First-principles data

We ran r2SCAN+U+rVV10 on Co(O2)F4 in P-1, no. 2 and found that its g(E_F) is 0.19 per eV per atom.
When Y4Rh9Si5 in R-3m, no. 166 is calculated with r²SCAN, the g(E_F) is 0.43 per eV per atom.
We ran r²SCAN on W5NiIr6 in Immm and found that its g(E_F) is 0.53 per eV per atom.
When Pd7BiSb2 in I4/mmm is calculated with r²SCAN, the g(E_F) is 0.58 per eV per atom.
We ran r²SCAN on ThPtAl4Ge2 in R-3m, no. 166 and found that its g(E_F) is 0.29 per eV per atom.
We ran r²SCAN on Ti3Ni2Pd2Sb4 in Pm, no. 6 and found that its g(E_F) is 0.24 per eV per atom.
When CaAgSn in P-6m2, no. 187 is calculated with r²SCAN, the g(E_F) is 0.23 per eV per atom.
When Ti2Pd8Ge in Immm is calculated with r²SCAN, the g(E_F) is 0.40 per eV per atom.
We ran r²SCAN on Ti3Ru4Si in R-3m and found that its g(E_F) is 0.049 per eV per atom.
When Ho2Rh3Ge5 in Ibam is calculated with r²SCAN, the g(E_F) is 0.44 per eV per atom.
We ran r²SCAN on Y3GaC3 in Pmma and found that its g(E_F) is 0.30 per eV per atom.
We ran r²SCAN on Y6Fe2Zn in Immm, no. 71 and found that its g(E_F) is 0.84 per eV per atom.
When WPd7 in I4/mmm, no. 139 is calculated with r²SCAN, the g(E_F) is 0.74 per eV per atom.
We ran r²SCAN on La5Si2As in I4/mcm and found that its g(E_F) is 0.67 per eV per atom.
When Sr2Cu3Zn in Fmmm, no. 69 is calculated with r²SCAN, the g(E_F) is 0.51 per eV per atom.
We ran r2SCAN+rVV10 on PdMo6Te6 in C2, no. 5 and found that its g(E_F) is 0.49 per eV per atom.